First-principles data

Formula, System, Functional, Remark, Result
extra O atom at an interstitial site near the amorphous HfO2/amorphous SiO2 interface, "2.1 Å from interface 2 in the amorphous HfO2 layer, with 1 Hf and 1 Si nearest neighbors at charge 0 versus 2 Hf and 1 Si at charge -2", TASK, one site in one model; a metastable level in HSE06; the defect moves or rebonds away from this site; its depth differs with its charge; the same calculation in HSE06 missed its lab check, transition level above valence band of amorphous HfO2 (0/-1) 1.40 eV
oxygen vacancy near the a-HfO2/a-Al2O3 interface, "a-HfO2 side, 0.9 Å from interface 1, local coordination 1 Al + 2 Hf", HISS, one site in one model; the defect moves or rebonds away from this site; not converged with the cell's size; a lower structure may be missing; the same calculation in HSE06 missed its lab check, transition level above valence band of amorphous HfO2 (+2/0) 4.72 eV
V_Ga near the interface of HfO2 with the (110) face of GaAs, "3.3 Å into GaAs from interface 2, lower (110) face of GaAs against HfO2, site bonded to 4 As", HSE06 hybrid DFT, one site in one model; a metastable level; a broken-symmetry spin state; this method missed its lab check, transition level above valence band of amorphous HfO2 (-1/-2) 3.47 eV; transition level below conduction band of amorphous HfO2 (-1/-2) 2.08 eV
S on O's site near the interface of amorphous HfO2 on monolayer MoS2, "1.2 Å into the amorphous HfO2 from interface 1, at a site bonded to 3 Hf", HSE06+D3(BJ), one site in one model; a metastable level; includes a wider rearrangement of the stack; not converged with the cell's size; this method missed its lab check, transition level above valence band of amorphous HfO2 (+3/+2) 1.27 eV; transition level below conduction band of amorphous HfO2 (+3/+2) 4.29 eV